[PBEsol] Ag2CuSn in Pmn21, (100) surface, 4.7 Å film (remark: doubtful: it includes the strain energy of another functional's geometry): γ_surf = 0.85 J m⁻²
[PET-OMat-S (machine-learned potential)] wurtzite-derived ZnSiN2, (100) facet, 10.6 Å thick film: γ_surf = 1.85 J m⁻²
[rev-vdW-DF2] antiferrodistortive SrTiO3, (100) facet, 8.2 Å thick film (remark: doubtful: it includes the strain energy of another functional's geometry): γ_surf = 1.33 J m⁻²
[PBE+D3(BJ)] alpha-quartz GeO2 in P3221, (0001) surface, 9.5 Å film (remark: doubtful: it includes the strain energy of another functional's geometry): γ_surf = 0.88 J m⁻²
[PBE] tetragonal TiRuGe in P4/nmm, (001) facet, 18.2 Å thick film (remark: doubtful: it includes the strain energy of another functional's geometry): γ_surf = 0.89 J m⁻²
[AM05] TiAu2 in I4/mmm, (001) surface, 16.9 Å film (remark: doubtful: it includes the strain energy of another functional's geometry): γ_surf = 2.10 J m⁻²
[r2SCAN] Cd2Zn3S4Se in R3m, (11-20) surface, 5.9 Å film (remark: doubtful: it includes the strain energy of another functional's geometry): γ_surf = 0.47 J m⁻²
[PET-OMAD-S (machine-learned potential)] B-Ta2O5 in C2/c, (001) facet, 13.4 Å thick film: γ_surf = 1.70 J m⁻²